Crystal  System  Functional  Remark  Result
hydroxylated (101) face of α-cristobalite (SiO2) bearing 4.9 Q³ silanols per nm²  etch step (*CH2)(*O)2SiF + HF(g) + H2O(g) → (*CH2)(*O)SiF2 + *OH + H2O(g) (HF breaking the Si-O back bond, with H2O as the proton's relay; CH2 in place of one of the site's O neighbours), computational cell spanning 1.63 nm² in the surface plane  r2SCAN+rVV10  charges from the smooth valence density  net Bader charge on the Si atom involved in the reaction at the transition state 3.16 e; net Bader charge on the F atom involved in the reaction at the transition state -0.85 e
NH2/NH-terminated amorphous Si3N4 (4.3 NH2/nm², 4.3 NH/nm²)  reaction [C2F3O2]* + HfCp(NMe2)3 → NMe2* + [C2F3O2]Hf(C5H5)(NMe2)2 (HfCp(NMe2)3 = (cyclopentadienyl)tris(dimethylamido)hafnium) at a full inhibitor layer of CF3COOH (bound by CF3COOH + NH2* → C2O2F3* + NH3; 3.4 per nm²), cell footprint 1.16 nm²  r2SCAN+rVV10  one patch of a glass that a learned potential made; the slab has a lower form  net Bader charge of the reacting Si atom at the TS 3.05 e; net Bader charge of the reacting O atom at the TS -1.38 e; net Bader charge of the reacting Hf atom at the TS 2.35 e; net Bader charge of the reacting N atom at the TS -1.19 e